Calculated properties

When V_O with added S near the a-SiO₂/a-InGaZnO₄ interface (z = 0.8 Å into amorphous InGaZnO₄, with z = 0 at interface 1) is calculated with DFT-HSE06 (remark: one site in one model; the glass itself may hold the carrier; includes a wider rearrangement of the stack; an unsure charge correction; this method missed its lab check), the +4/+2 CTL referenced to the VBM of amorphous InGaZnO₄ is 1.76 eV.